Computed values

beta-PbO, temperature: 300, carriers: electrons, doping: 19 by strained cells' stresses (r2SCAN+rVV10) -> longitudinal modulus, as AMSET was given it 49 GPa